Task: estimate the HSE06-D3(BJ)//r2SCAN+rVV10 result for the ligand transfer O* + BBr3 → O-BBr2* + Br*, which hands Br to a top Mo atom (originally bonded to 6 O) on clean α-MoO$_3$(010) surface (surface unit cell of 1.29 nm²) (remark: not checked against measurements; the slab may be too thin).
Answer: reaction energy ΔE$_r$ from the isolated reactants to the product -0.14 eV

Task: estimate the rev-vdW-DF2 result for surface decomposition of CH$_3$OH* to CH$_2$OH* + H* on the Si termination of TiSi$_2$(111) in the C54 phase (remark: not checked against measurements).
Answer: ΔE of reaction with adsorbates at infinite separation 0.19 eV

Q: What does rev-vdW-DF2 give for the reaction Ti(CH3)Cl2* → TiCl2* + CH3* on Al-terminated γ-TiAl(110) (remark: this method puts whole depositions too far uphill)?
A: The ΔE of reaction with adsorbates at infinite separation is 0.30 eV.

Task: estimate the rev-vdW-DF2 on r2SCAN+rVV10 geometries result for the reaction Si-CH3 + HBr → Si-Br + CH4 of one molecule with one Si-CH3 bond in hydrogenated amorphous silicon carbonitride (SiCN:H) with 39% H (modelled as Si36N22C28H54) (at one 1.86 Å bond picked as typical, with the attacked Si bonded to 2 N and 2 C, and the leaving C to 3 H and 1 Si at angles of 110°, 111° and 112° to the bond) (remark: the same calculation in r2SCAN+rVV10 missed its lab check on reaction energies; the glass is a bond-switching model).
Answer: reaction energy (relative to the gas-phase molecule and pristine glass, by-product in the gas phase, negative if exothermic) -1.17 eV

Q: What does r2SCAN+rVV10 give for the reaction NH2* + imidazole → N2C3H3* + NH3 on amorphous Si3N4 with 4.3 NH2 and 4.3 NH per nm² (1.16 nm² cell) (remark: not checked against measurements; its edge-sharing tetrahedra may be unusually reactive; one patch of a glass that a learned potential made; other bonds change too; the slab has a lower form)?
A: The reaction energy before product desorption, relative to the separated reactants is -0.60 eV, the reaction energy including product desorption, relative to the separated reactants is -0.41 eV and the gaseous product desorption energy is 0.19 eV.

Task: estimate the r2SCAN+rVV10//rev-vdW-DF2 result for the surface reaction CHCHC(C)O* + O* ⟶ CCHC(C)O* + OH* on the Ru(10$\bar{1}$5) slab (remark: not checked against measurements).
Answer: ΔE of reaction with adsorbates at infinite separation 0.02 eV

Task: estimate the optB88-vdW//r2SCAN+rVV10 result for the reaction HfCp(NMe2)3 → C11H22HfN3* + H* (by C-H scission; HfCp(NMe2)3 = (cyclopentadienyl)tris(dimethylamido)hafnium) at a full inhibitor layer of pyridine (bound by pyridine → C5H4N* + ½ H2; 4.7 per nm²) on bare Cu(111) (1.48 nm² cell) (remark: not checked against measurements; a product has no bond to the surface, and might desorb; the inhibitors move aside, over an unknown barrier).
Answer: reaction energy before product desorption, relative to the separated reactants 0.73 eV

Task: estimate the RPBE//rev-vdW-DF2 result for the reaction Si3H8* + Cl* → SiH3SiH2SiH2* + HCl* on Mo/Si-terminated tetragonal MoSi2(110) (remark: not checked against measurements; an adsorbate has partly split; a bond is so stretched that an adsorbate may be little more than its pieces).
Answer: ΔE of reaction with adsorbates at infinite separation 1.04 eV

Q: What does optB88-vdW//r2SCAN+rVV10 give for the reaction MoOCl4 → MoOCl3* + Cl* at a full inhibitor layer of ethanol (bound by EtOH → C2H5O* + ½ H2; 6.7 per nm²) on clean W(110) (1.48 nm² surface unit cell) (remark: not checked against measurements; includes a rearrangement of the surface)?
A: The reaction energy before product desorption, relative to the separated reactants is -2.04 eV.

Task: estimate the rev-vdW-DF2 result for the conversion of adsorbed Al(C$_2$H$_5$)$_3$F and adsorbed TaF$_4$ into adsorbed Al(C$_2$H$_5$)$_2$F and adsorbed Ta(C$_2$H$_5$)F$_4$ on Al-terminated Al$_3$Ta(110) (remark: this method puts whole depositions too far uphill).
Answer: ΔE of reaction with adsorbates at infinite separation -0.35 eV

Q: What does r2SCAN+rVV10 give for the reaction MoCl5 → MoCl4* + Cl* at a full inhibitor layer of N,N-dimethylaniline (bound by PhNMe2 → C8H10N* + ½ H2; 2.0 per nm²), less one molecule per cell, on clean Mo(110) (1.54 nm² surface unit cell) (remark: not checked against measurements; other bonds change too)?
A: The reaction energy before product desorption, relative to the separated reactants is -7.68 eV.

Task: estimate the HSE06-D3(BJ)//r2SCAN+rVV10 result for the reaction O-H* + HfCl4 → O-HfCl3* + HCl at a full inhibitor layer of butylphosphonic acid (bound by BuPO3H2 + OH* → PC4H10O3* + H2O; 4.7 per nm²), less one molecule per cell, on non-crystalline Ta$_2$O$_5$ with 4.7 surface OH groups per square nanometer (1.27 nm² surface unit cell) (remark: not checked against measurements; one patch of a glass that a learned potential made; the reference layer relaxed to a lower form; the slab has a lower form).
Answer: reaction energy including product desorption, relative to the separated reactants 0.27 eV